Ag2HgGeO4 in Fmm2
functional: DFT-r2SCAN
volume: 15.2 Å³ per atom

LiThHg2 in Fm-3m
functional: DFT-r2SCAN
volume: 24.0 Å³ per atom

ZnBeO2 in I-42d
functional: DFT-HSE06
calculated band gap: 4.60 eV

MoCu4Si3 in P4/mmm
functional: DFT-r2SCAN
root-mean-square Fermi velocity: 5.55 10⁵ m/s
plasma frequency along a: 4.82 eV
plasma frequency along b: 4.82 eV
plasma frequency along c: 4.56 eV

cubic hafnium(IV) nitride in I-43d
functional: Boltzmann equation in r²SCAN
share of the lattice thermal conductivity that is tunnelling between modes at 300 K by the Boltzmann equation in r2SCAN: 8.34 %
ratio of the best direction's lattice thermal conductivity to the worst's at 300 K by the Boltzmann equation in r2SCAN: 1.00
lattice thermal conductivity in its worst direction at 300 K by the Boltzmann equation in r2SCAN: 6.76 W/(m K)
mean width of the phonons, as a share of their frequency, at 300 K by the Boltzmann equation in r2SCAN: 1.37 %
mean lattice thermal conductivity at 300 K by the Boltzmann equation in r2SCAN: 6.76 W/(m K)
mean lattice thermal conductivity in r2SCAN at 300 K in grains of 20 nm: 4.08 W/(m K)

Hg2BeTe3 in Cmc21
functional: DFT-r2SCAN
remark: without LO-TO splitting
top optical phonon: 433 cm⁻¹

Ag2HgGeSe2S2 in C2, (001) surface
functional: DFT-r2SCAN
surface energy: 0.28 J/m²

BaAuO2 in C2/m
functional: r²SCANh
static permittivity: 14.7

Cd2ZnS3 in Imm2
functional: DFT-HSE06
lattice thermal conductivity in its best direction at 300 K by the Boltzmann equation in HSE06: 12.84 W/(m K)

AgCuAl2S4 in I-4, (312) slab
functional: r²SCAN+rVV10
surface energy: 0.83 J/m²

alpha-GeSe in Pnma
functional: perturbation theory (r²SCAN)
electronic permittivity, as AMSET was given it: 12.7

Sc8As4S3 in R-3m
functional: DFT-r2SCAN
energy of formation: -1.69 eV per atom